Computed values

With hybrid DFT (HSE06), we obtain for TiNi5 (space group C2/m) a density of states within about 0.2 eV of the Fermi level of 0.513 states/eV per atom.
Calculations on WAg5Zn4 (space group P4/mmm) with PET-OMat-S (machine-learned potential) yield a formation energy of 0.11 eV/atom.
With SevenNet-0 (machine-learned potential), we obtain for trigonal CCd₃N₂Ni₉ (space group P3̄m1, No. 164) a formation energy of -0.08 eV/atom.
Calculations on MgVBr6 (space group R-3) (+1.5% biaxial strain in the (0001) plane) with DFT (r2SCAN) yield a lattice constant a of 6.563 Å, a lattice constant c of 17.34 Å, a density of 4.271 g/cm³, a mean distance to the nearest neighbour of 2.521 Å, a shortest distance from Mg to its first shell of neighbours of 2.686 Å and a longest distance from Mg to its first shell of neighbours of 2.686 Å.
Calculations on TaIr7 (space group Fm-3m) with OFR2 yield a calculated band gap of 0.00 eV.
With MS-B86bl, we obtain for orthorhombic B₄NbV₂ (space group Immm, No. 71) a calculated band gap of 0.00 eV.
Calculations on orthorhombic Mg₂Se₃Sn₅Te₄ (space group Imm2, No. 44) with DFT (r2SCAN) (remark: doubtful: it includes the strain energy of another functional's geometry) yield a formation energy of -0.51 eV/atom.
Calculations on tetragonal FeSn₃Sr (space group I4mm, No. 107) with PET-OMat-S (machine-learned potential) (remark: without LO-TO splitting) yield a highest zone-center phonon of 244 cm-1.
Calculations on rhombohedral GeInP (space group R3m, No. 160) with BLYP (remark: doubtful: it includes the strain energy of another functional's geometry) yield an energy relative to the P63mc structure of -26.34 meV/atom.
Calculations on monoclinic Ba₂O₆SrW (space group C2/m, No. 12) with DFT (PBEsol) yield a volume of 15.6 Å³/atom.
Calculations on tetragonal As₄GeSnZn₂ (space group I4̄2m, No. 121) with DFT (r2SCAN) yield a density of 5.411 g/cm³, a mean distance to the nearest neighbour of 2.470 Å, a lattice constant a of 5.765 Å, a lattice constant c of 11.48 Å and a mean distance from the Sn site to its 4 nearest neighbours of 2.638 Å.
Calculations on hexagonal BiHfPd (space group P6̄2m, No. 189) with AM05 yield a volume of 20.6 Å³/atom.
With DFT (PBEsol), we obtain for Mn2Co4AlSn (space group R-3m) a density of states within about 0.2 eV of the Fermi level of 0.423 states/eV per atom, a spin polarisation near the Fermi level of 82.11 %, a shear modulus (Hill average) of 98.06 GPa, a Young's modulus (Hill average) of 253.3 GPa, an elastic constant C11 of 364.8 GPa and an elastic constant C12 of 134.9 GPa.
With WC, we obtain for tetragonal InNiPd₂ (space group P4/mmm, No. 123) a calculated band gap of 0.00 eV.
With DFT (r2SCAN), we obtain for InB5P3Sb3 (space group P3m1) a formation energy of 0.07 eV/atom.
With hybrid DFT (HSE06), we obtain for cubic AsAuPb (space group P2₁3, No. 198) a lowest optical phonon at the zone centre (negative if imaginary) of 37.14 cm⁻¹.
Calculations on hexagonal GeRuTa (space group P6̄m2, No. 187) with revTPSS yield a formation energy of -0.44 eV/atom.
With DFT (r2SCAN), we obtain for monoclinic O₈Pb₂Zr₃ (space group C2/m, No. 12) a mean distance from the Zr site to its 6 nearest neighbours of 2.113 Å.
With DFT (r2SCAN), we obtain for rhombohedral NiSi₂V₂Zr (space group R3̄m, No. 166) a density of states within about 0.2 eV of the Fermi level of 0.787 states/eV per atom.
With SG4, we obtain for trigonal La₃LuO₉Y₂ (space group P3m1, No. 156) a calculated smallest direct gap of 3.480 eV.
With DFT (r2SCAN), we obtain for orthorhombic AsMoP (space group Pca2₁, No. 29) ((001)-plane biaxial strain: -1%) a density of states within about 0.4 eV of the Fermi level of 0.215 states/eV per atom, an energy relative to the unstrained cell of 3.373 meV/atom and a mean in-plane stress, positive in tension of -3.465 GPa.
Calculations on rhombohedral Au₄Br₈Li₃Na (space group R3̄m, No. 166) ((0001)-plane biaxial strain: +2.4%, cell clamped out of plane) with DFT (r2SCAN) yield a calculated smallest direct gap of 3.116 eV.
Calculations on AcCuF6 (space group R-3m) with DFT (PBEsol) (remark: not the ground state) yield a magnetic moment of 0.25 μB/atom.
With DFT (PBEsol), we obtain for rhombohedral BaCd₂Ge₂Li₂ (space group R3̄m, No. 166) (-1% uniaxial strain parallel to [11̄00]) a mean transverse strain of 0.256 %.
Calculations on rhombohedral Au₂CuGe₄ (space group R3̄m, No. 166) with HISS yield a volume of 18.6 Å³/atom.
With RPA@r2SCAN, we obtain for hexagonal AlCu₃ (space group P6₃/mmc, No. 194) a formation energy of -0.18 eV/atom. In the lab, AlCu3 (phase not stated) shows a formation enthalpy of -16.8 kcal/mol (298 K).
With DFT (r2SCAN), we obtain for cubic Co₄MgS₈Zn (space group F4̄3m, No. 216) a volume of 16.1 Å³/atom.
With DFT-LDA, we obtain for monoclinic C₈H₅NiS₅ (space group P2₁, No. 4) a magnetic moment of 0.05 μB/atom.
With DFT (r2SCAN), we obtain for monoclinic As₂Ga₂Se₃Te₃ (space group P2/m, No. 10) (remark: doubtful: it includes the strain energy of another functional's geometry) a formation energy of -0.16 eV/atom.
With MACE-MPA-0+D3(BJ) (machine-learned potential), we obtain for triclinic Br₄HgIn (space group P1̄, No. 2) a volume of 34.2 Å³/atom.
Calculations on rhombohedral BiS₃Sc (space group R3c, No. 161) with vdW-DF2 yield a hole mass (harmonic mean over directions) of 0.998 m_e.
Calculations on rhombohedral BaRhSnSr (space group R3m, No. 160) with PET-OMat-S (machine-learned potential) yield a formation energy of -0.45 eV/atom.